DFT results

[DFT-r2SCAN] amorphous InGaZnO4 of low density (5.24 g/cm³), Ga atom (bonded to 5 O at 1.85 to 2.15 Å), defect-free, quenched sample 2 (remark: such values missed their lab check; a learned potential made the glass): ⁷¹Ga quadrupolar coupling constant C_Q = -17.3 MHz, EFG asymmetry parameter η = 0.39
[scalar-relativistic r2SCAN] neutral Ru atom interacting with a neutral Cs atom in vacuum, lowest electronic state found, spin-unrestricted: mean-square total spin ⟨S²⟩ at a distance of 2.4 Å = 3.77